{"compound": "In3GaSbP3", "space_group": "R3m", "method": "LDA", "remark": "doubtful: the gap is so narrow that the bands may be crossed or inverted", "computed band gap Eg [eV]": 0.1}
{"compound": "Ga2AlP3", "space_group": "I-4m2", "method": "mBJ", "computed band gap Eg [eV]": 2.4}
{"compound": "stishovite (silica)", "space_group": "P4₂/mnm, no. 136", "system": "(1 0 0) slab, 8.5 Å film", "observed": "SiO2 (phase not stated): mean surface energy 0.287 J/m²", "method": "GGA-PBE", "surface energy [J/m^2]": 1.0}
{"compound": "orthorhombic palladium monosilicide", "system": "(0 0 1) slab, 6.2 Å film", "method": "GGA-PBE", "surface energy [J/m^2]": 1.5}
{"compound": "TiGeSi", "space_group": "Imm2, no. 44", "system": "(0 1 0) slab, 7.0 Å film", "method": "LDA", "density of states within about 0.2 eV of the Fermi energy [states/eV per atom]": 0.617}
{"compound": "Y₃In₂Ga₃N₈", "space_group": "Cm, no. 8", "method": "GGA-PBEsol", "formation enthalpy [eV/atom]": -0.6}
{"compound": "GaAlB2N4", "space_group": "Cm", "system": "(010) surface, 5.7 Å film", "method": "GGA-PBEsol", "electron affinity [eV]": 2.9}
{"compound": "antimony trisulfide (Sb₂S₃)", "space_group": "Pnma, no. 62", "method": "PBE+D3(BJ)", "average electron effective mass [m_0]": 0.52}
{"compound": "zinc-blende gallium phosphide", "space_group": "F-43m, no. 216", "system": "(1 1 0) slab, 9.6 Å film", "observed": "bulk GaP (F-43m): smallest direct gap 2.77 eV (298 K, spectroscopic ellipsometry)", "method": "revPBE", "computed min. direct gap [eV]": 1.720}
{"compound": "Nb₂Cr₂CN", "space_group": "P4mm, no. 99", "system": "O substitutional on N (O_N), 1 in 4", "method": "GGA-PBEsol", "density of states within about 0.4 eV of the Fermi energy [states/eV per atom]": 0.451}
{"compound": "hexagonal GeSb4Te7", "space_group": "P-3m1", "system": "Ti substituting for Sb (site 1 of 2), 25% Ti", "method": "rev-vdW-DF2", "a [Å]": 4.206, "cell length c [Å]": 23.77, "average bond length at the dopant site (6 nearest neighbors) [Å]": 2.876, "ΔV_atom/V_atom [%]": -4.023}
{"compound": "Al₂Cu", "space_group": "P-3m1, no. 164", "method": "r²SCAN", "a [Å]": 2.829, "cell length c [Å]": 6.180}
{"compound": "SnGe", "space_group": "R-3m, no. 166", "system": "(11-20) slab, 8.6 Å film, hydrogen-capped", "method": "r²SCAN", "computed band gap Eg [eV]": 0.7}
{"compound": "Ta2NbN3", "space_group": "P3", "system": "W substituting for Nb (3-fold site), 1 in 6", "method": "MACE-MPA-0 (machine-learned potential)", "substitution energy [eV]": 1.0}
{"compound": "Ti₄Si₃Ge", "space_group": "Fmmm, no. 69", "system": "Ni substitutional on Ge (Ni_Ge), 1 in 4", "method": "vdW-DF-cx", "remark": "doubtful: it includes the strain energy of another functional's geometry", "substitution energy [eV]": -0.4}
{"compound": "TeSe5", "space_group": "C2", "system": "(100) surface, 10.5 Å film", "method": "GGA-PBEsol", "valence band maximum below the vacuum level [eV]": 5.7}
{"compound": "BiSbSeTe₂", "space_group": "R3m, no. 160", "system": "two-dimensional (2D) nanosheet, 1 layer", "method": "MACE-MPA-0+D3(BJ) (machine-learned potential)", "cleavage energy [J/m^2]": 0.4}
{"compound": "Pb2Bi2Fe2ZrTiO12", "space_group": "C2", "method": "BLYP", "remark": "not the ground state", "V/N [Å^3/atom]": 15}
{"compound": "zinc germanate (Zn₂GeO₄)", "space_group": "I-42d, no. 122", "system": "(1 1 0) slab, 7.6 Å film", "method": "GGA-PBEsol", "mean nearest-neighbour (NN) spacing [Å]": 1.807, "z_max − z_min of the slab's atomic positions [Å]": 7.380, "minimum nearest-neighbour distance [Å]": 1.721}
{"compound": "WMoSi₄", "space_group": "C2/m, no. 12", "method": "PET-MAD-S 1.6 (machine-learned potential)", "V/N [Å^3/atom]": 13}
{"compound": "MgCdZnO₃", "space_group": "Cm, no. 8", "system": "Ni substitutional on Zn (Ni_Zn), 1 in 6", "method": "GGA-PBEsol", "total spin moment per cell [Bohr magnetons]": 2.074, "highest spin moment of any atom [Bohr magnetons]": 1.556}
{"compound": "InGaAs₂", "space_group": "P3m1, no. 156", "system": "neutral Ga-on-In antisite defect (Ga_In), 36-atom cell", "observed": "undoped Ga0.5In0.5As (alloy, F-43m): band gap 0.75 eV", "method": "HSE", "computed largest spacing between adjacent energy levels near the Fermi level [eV]": 0.567, "computed gap between the highest occupied and lowest unoccupied levels [eV]": 0.567}
{"compound": "Cd₃S₂Se", "space_group": "P3m1, no. 156", "system": "(11-20) slab, 6.4 Å film", "method": "HSE06@PBE", "computed min. direct gap [eV]": 2.458}
{"compound": "SnSi4C5", "space_group": "P3m1", "system": "N substituting for C (site 4 of 5), 1 in 15", "method": "PBE+D3(BJ)", "remark": "doubtful: it includes the strain energy of another functional's geometry", "substitution energy [eV]": -0.5}